Calculated properties

formula	space group	case	theory	remark	result
Cu6SbAsSe8	Amm2	-0.75% biaxial strain in the (001) plane	PBEsol	-	calculated energy gap 0.00 eV
hexagonal La5Sb3	P6_3/mcm	-	LDA	doubtful	average DOS within approximately ±0.4 eV of the Fermi level 1.021 states/eV per atom
trigonal AgPtRu2	P3m1	-	r²SCAN	-	average DOS within approximately ±0.4 eV of the Fermi level 0.666 states/eV per atom
orthorhombic CdHgS3Zn	Imm2	-	PET-OMat-S (machine-learned potential)	-	ΔEf -0.51 eV per atom